Simulation summary

Q: What does PET-OMat-S (machine-learned potential) give for a neutral Al vacancy (site 5 of 6) in GaAl$_3$As$_4$ [P3m1, trigonal] (64-atom cell, from the pure elements)?
A: The formation energy is 3.6 eV.

Q: What does r2SCAN meta-GGA give for a neutral Mg vacancy (8-fold site) in Sr$_4$Mg$_3$Al [P4/mmm, tetragonal] (32-atom cell)?
A: The mean outward shift of the defect site's first shell of neighbours is -0.024 Å and the largest shift of a host atom is 0.130 Å.